DFT results

GeSb2SeTe3, neutral germanium-on-selenium antisite defect in a sheet, 28-atom cell, μ_i = μ_i(pure element) | DFT-PBE | E_f 1.60 eV
tetragonal ferrous telluride, neutral native iron interstitial, 32-atom supercell, Te-rich conditions | rVV10 | E_f 0.48 eV
NbP (niobium monophosphide) (space group I41md), neutral niobium-site vacancy, (001) biaxial strain ε = +1%, 36-atom cell, P-rich limit | DFT-PBEsol (remark: doubtful) | E_f 2.61 eV
In2GaN3 (space group P3m1), neutral nitrogen-site vacancy (site 2 of 6), 36-atom cell, μ_i = μ_i(pure element) | AM05 (remark: doubtful: it includes the strain energy of another functional's geometry) | E_f 1.37 eV